compound; symmetry; functional; result
La2Sc3Pt4; P21/c; DFT (r2SCAN); "5d orbital population per Pt atom (occupied states) 9.0; occupied Pt 5d band centre relative to EF -3.68 eV"
Eu2Pt3CuSi4; P-4m2, No. 115; DFT (r2SCAN); "5d orbital population per Eu atom (occupied states) 2.0; occupied Eu 5d band centre relative to EF -3.43 eV; 4f orbital population per Eu atom (occupied states) 6.7; occupied Eu 4f band centre relative to EF -0.37 eV; 5d orbital population per Pt atom (occupied states) 8.9; occupied Pt 5d band centre relative to EF -4.34 eV"
In2HfF6; P-3m1, No. 164; DFT (r2SCAN); "2p orbital population per F atom (occupied states) 5.5; occupied F 2p band centre relative to the VBM -6.07 eV"
Ba7InBi2O2; I4/mmm, No. 139; r2SCAN+rVV10; "6s orbital population per Bi atom (occupied states) 1.8; occupied Bi 6s band centre relative to EF -10.22 eV; 6p orbital population per Bi atom (occupied states) 4.8; occupied Bi 6p band centre relative to EF -1.75 eV; 2p orbital population per O atom (occupied states) 5.3; occupied O 2p band centre relative to EF -3.62 eV"
Sb(CH3)(N3)2; P-1, No. 2; r2SCAN+rVV10; "5s orbital population per Sb atom (occupied states) 1.7; occupied Sb 5s band centre relative to the VBM -7.24 eV; 5p orbital population per Sb atom (occupied states) 2.0; occupied Sb 5p band centre relative to the VBM -3.54 eV; 2p orbital population per C atom (occupied states) 3.6; occupied C 2p band centre relative to the VBM -4.27 eV"
FeVO3; P21/c, No. 14; r2SCAN+U; "3d orbital population per Fe atom (occupied states) 6.1; occupied Fe 3d band centre relative to the VBM -3.49 eV; 3d orbital population per V atom (occupied states) 3.0; occupied V 3d band centre relative to the VBM -3.66 eV; 2p orbital population per O atom (occupied states) 5.0; occupied O 2p band centre relative to the VBM -4.35 eV"
struvite (NH4MgPO4·6H2O); -; r2SCAN+rVV10; "2p orbital population per N atom (occupied states) 4.2; occupied N 2p band centre relative to the VBM -7.01 eV; 1s orbital population per H atom (occupied states) 0.4; occupied H 1s band centre relative to the VBM -6.82 eV; 3p orbital population per P atom (occupied states) 1.1; occupied P 3p band centre relative to the VBM -4.26 eV"
LaPdBi2; P4/nmm; r2SCAN+rVV10; "5d orbital population per La atom (occupied states) 2.2; 4f orbital population per La atom (occupied states) 0.2; occupied La 4f band centre relative to EF -1.65 eV; 4d orbital population per Pd atom (occupied states) 9.3; occupied Pd 4d band centre relative to EF -2.98 eV; 6s orbital population per Bi atom (occupied states) 1.7"
C2H16B9N; P21, No. 4; r2SCAN+rVV10; "2p orbital population per C atom (occupied states) 2.7; occupied C 2p band centre relative to the VBM -6.00 eV; 1s orbital population per H atom (occupied states) 0.8; occupied H 1s band centre relative to the VBM -4.27 eV; 2p orbital population per B atom (occupied states) 2.4; occupied B 2p band centre relative to the VBM -3.81 eV"
La2Mg4PdAg; Amm2, No. 38; DFT (r2SCAN); "4d orbital population per Ag atom (occupied states) 9.8; occupied Ag 4d band centre relative to EF -5.56 eV"
KNa2ScBr6; R3, No. 146; r2SCAN+rVV10; "3p orbital population per K atom (occupied states) 6.0; occupied K 3p band centre relative to the VBM -11.65 eV; 3d orbital population per Sc atom (occupied states) 1.5; 4p orbital population per Br atom (occupied states) 5.6; occupied Br 4p band centre relative to the VBM -1.04 eV"
SrYB12; Fm-3m, No. 225; DFT (r2SCAN); "4d orbital population per Y atom (occupied states) 1.6; occupied Y 4d band centre relative to EF -4.28 eV; 2p orbital population per B atom (occupied states) 2.5; occupied B 2p band centre relative to EF -5.64 eV"